DFT results

Crystal; Symmetry; Case; Theory; Result
CuIr₂La₂; C2/m; -; optB88-vdW; D(E) averaged from about 0.4 eV below to about 0.4 eV above E_F 0.611 states/eV per atom
O₁₂Ti₆W; R3̄; (101̄1) slab, 11.3 Å slab; HSE12; VBM depth below vacuum 4.38 eV